First-principles data

[r²SCAN] BaAu4In2 [I4/mcm, tetragonal]: cell volume per atom = 23.5 Å3/atom
[r²SCAN] Pd5Au5Al2 [C2/m]: intensity reflection coefficient at 450 nm = 51 %, intensity reflection coefficient at 550 nm = 58 %, intensity reflection coefficient at 633 nm = 62 %, intensity reflection coefficient at 650 nm = 63 %
[r²SCAN] Eu2Ge [Pnma]: electronic density of states at the Fermi level N(EF) = 0.22 per eV per atom
[r2SCAN+rVV10 shifted to the HSE06 gap] C10H9I3N2 [P-1]: theoretical optical absorption onset relative to Eg = 0.16 eV, photon energy hν at the 10 per micron onset of direct absorption = 2.39 eV, coefficient of direct absorption for 589 nm light = 0.00 per μm, ideal solar cell efficiency for a 0.5 μm thick absorber with direct absorption only = 16.1 %